Simulation summary

Calculations on NaTl-type GaLi (r2SCAN structure) with r²SCAN + Boltzmann transport with a constant mean free path (remark: this method missed its lab check; may not be converged; the bands' parts of the mean Hall coefficient nearly cancel, so unequal scattering could change even its sign) yield an apparent carrier conc. n_Hall at 295 K (from magnitude of avg. RH) of 0.721 ×10²² cm⁻³ and a Hall mobility at 295 K normalized to a 1 nm mean free path of 1.10 cm2/V·s.
With ωB97M-V//ωB97X-D3(BJ), we obtain for the gas-phase dissociation AlMe(OSiH3)⁻ → Al(OSiH3) + CH3⁻ (remark: not checked against measurements) a 0 K dissociation energy of 2.51 eV.
With transition-state theory on rev-vdW-DF2//r²SCAN+rVV10, we obtain for the reaction [C6H15O3Si]* + Hf(OtBu)4 → OtBu* + [C6H15O3Si]Hf(OtBu)3* (Hf(OtBu)4 = tetrakis(tert-butoxo)hafnium) at a full inhibitor layer of trimethoxy(propyl)silane (bound by Si(nPr)(OMe)3 → SiC6H15O3* + ½ H2; 1.9 per nm²) on clean (0001) facet of Ru (1.57 nm² cell, gas at 10 Pa) (remark: not checked against measurements; a structure isn't fully relaxed; from a constrained structure, not a true saddle; with estimated vibrations) a log k (base 10, k in s⁻¹) for the surface reaction from the adsorbed state at 250 °C of -17.4.
With HSE06+D3(BJ), we obtain for an O dangling bond (backed by two Hf) with F in place of the O near the interface of amorphous HfO2 on monolayer WSe2 (1.5 Å into the amorphous HfO2 from interface 1) (remark: one site in one model) a net spin magnetic moment in charge state 0 of 0.00 μ_B, a nearest-neighbor distance of the F atom, to Hf, charge state 0 of 2.076 Å and an IAO partial charge on F (charge state 0) of -0.48 e.